Computed values

Compound  Space group  Method  Remark  Result  observed
FrAtBr2  R-3m  r2SCAN+rVV10  -  computed minimum vertical gap between the valence and conduction bands 2.30 eV; computed energy gap including spin-orbit interaction 1.56 eV; computed spin-orbit-corrected direct band-gap energy 1.88 eV  -
Na6(PF6)F6  #2  DFT-HSE06  -  computed minimum vertical gap between the valence and conduction bands 2.20 eV  -
magnesium manganese scandium sulfide (Mg2Mn3ScS8)  #12  DFT-HSE06  -  computed minimum vertical gap between the valence and conduction bands 0.21 eV  -
C14H12N2O2  #14  DFT-HSE06  -  computed minimum vertical gap between the valence and conduction bands 2.86 eV; computed energy gap including spin-orbit interaction 2.83 eV  -
C5H6N2O4  #2  DFT-HSE06  -  computed minimum vertical gap between the valence and conduction bands 4.93 eV; computed energy gap including spin-orbit interaction 4.89 eV  -
cesium vanadium oxide (Cs2V4O9)  #84  DFT-HSE06  -  computed minimum vertical gap between the valence and conduction bands 3.80 eV  -
Rb2OsBr4F2  #12  DFT-HSE06  -  computed minimum vertical gap between the valence and conduction bands 2.18 eV  -
Na2PbTeO6  #34  DFT-HSE06  -  computed minimum vertical gap between the valence and conduction bands 2.63 eV; computed energy gap including spin-orbit interaction 2.64 eV; computed spin-orbit-corrected direct band-gap energy 2.64 eV  -
PbErInCl6  P-31c  DFT-HSE06  4f levels left out  computed minimum vertical gap between the valence and conduction bands 4.31 eV  -
chalcopyrite MgSnP2  -  DFT-HSE06  -  computed minimum vertical gap between the valence and conduction bands 2.10 eV; computed energy gap including spin-orbit interaction 2.09 eV; computed spin-orbit-corrected direct band-gap energy 2.09 eV  -
KAc(NH2)4  #15  DFT-HSE06  -  computed minimum vertical gap between the valence and conduction bands 3.79 eV; computed energy gap including spin-orbit interaction 3.71 eV; computed spin-orbit-corrected direct band-gap energy 3.74 eV  -
CsFe2P5O16  Pc  DFT-HSE06  -  computed minimum vertical gap between the valence and conduction bands 4.15 eV  -
LiCo(SO4)(OH)  #14  DFT-HSE06  -  computed minimum vertical gap between the valence and conduction bands 4.80 eV  -
BiScO3  C2/c  DFT-HSE06  -  computed minimum vertical gap between the valence and conduction bands 4.05 eV; computed energy gap including spin-orbit interaction 3.62 eV; computed spin-orbit-corrected direct band-gap energy 3.78 eV  -
C16H28Cl2N4PdS2  #2  r2SCAN+rVV10  -  computed minimum vertical gap between the valence and conduction bands 3.04 eV  -
Bi2CuSbO6  P21/c  DFT-HSE06  -  computed minimum vertical gap between the valence and conduction bands 2.98 eV; computed energy gap including spin-orbit interaction 2.47 eV; computed spin-orbit-corrected direct band-gap energy 2.57 eV  -
sodium barium tin sulfide (Na2BaSnS4)  #121  DFT-HSE06  -  computed minimum vertical gap between the valence and conduction bands 3.65 eV; computed energy gap including spin-orbit interaction 3.64 eV; computed spin-orbit-corrected direct band-gap energy 3.64 eV  Na2BaSnS4 (tetragonal, I-42d): band gap = 3.27 eV (single crystal)
Nb2Se9  P-1  GW (G0W0@r2SCAN)  -  computed minimum vertical gap between the valence and conduction bands 1.53 eV; renormalisation factor Z at the valence-band maximum 0.73; quasiparticle renormalization factor Z at the CBM 0.75; computed energy gap including spin-orbit interaction 1.48 eV; computed spin-orbit-corrected direct band-gap energy 1.53 eV  -
cubic tripotassium hexafluoroaluminate  -  DFT-HSE06  -  computed minimum vertical gap between the valence and conduction bands 8.71 eV; computed energy gap including spin-orbit interaction 8.70 eV  -
CsW(PO4)2  C2/m  DFT-HSE06  -  computed minimum vertical gap between the valence and conduction bands 1.84 eV  -
cesium lithium ruthenium hydride (Cs2LiRuH6)  #164  DFT-r2SCAN  -  computed minimum vertical gap between the valence and conduction bands 0.93 eV  -
cesium thallium indium chloride (CsTl2InCl6)  #148  r2SCAN+rVV10  -  computed minimum vertical gap between the valence and conduction bands 4.18 eV; computed energy gap including spin-orbit interaction 4.01 eV  -
K4Zn2SnGe  Amm2  DFT-HSE06  -  computed minimum vertical gap between the valence and conduction bands 0.99 eV; computed energy gap including spin-orbit interaction 0.66 eV; computed spin-orbit-corrected direct band-gap energy 0.99 eV  -
ordered Sr0.5Ca0.5ClF  #129  DFT-HSE06  -  computed minimum vertical gap between the valence and conduction bands 6.95 eV; computed energy gap including spin-orbit interaction 6.91 eV  -
cobalt tin telluride (Co2Sn3Te3)  #148  DFT-r2SCAN  -  computed minimum vertical gap between the valence and conduction bands 0.74 eV; computed energy gap including spin-orbit interaction 0.70 eV  -
CeCd3As3  Cmcm  DFT-HSE06  -  computed minimum vertical gap between the valence and conduction bands 1.14 eV  -
NaIn2GaF6  Fm-3m  DFT-HSE06  -  computed minimum vertical gap between the valence and conduction bands 4.08 eV; computed energy gap including spin-orbit interaction 4.06 eV  -
NaAgSn2Br6  R3  DFT-HSE06  -  computed minimum vertical gap between the valence and conduction bands 3.16 eV; computed energy gap including spin-orbit interaction 2.87 eV; computed spin-orbit-corrected direct band-gap energy 2.89 eV  -
AgCm2Cl8  C2/m  DFT-HSE06  -  computed minimum vertical gap between the valence and conduction bands 1.63 eV  -
Ga2GeO5  Pnnm  GW (G0W0@r2SCAN)  -  computed minimum vertical gap between the valence and conduction bands 5.36 eV; renormalisation factor Z at the valence-band maximum 0.78; quasiparticle renormalization factor Z at the CBM 0.85; computed energy gap including spin-orbit interaction 5.36 eV; computed spin-orbit-corrected direct band-gap energy 5.36 eV  -
CsTeS2  #13  r2SCAN+rVV10  -  computed minimum vertical gap between the valence and conduction bands 0.71 eV; computed energy gap including spin-orbit interaction 0.71 eV  -
Y3AsS6  Cmc21  DFT-HSE06  -  computed minimum vertical gap between the valence and conduction bands 2.53 eV; computed energy gap including spin-orbit interaction 2.45 eV  -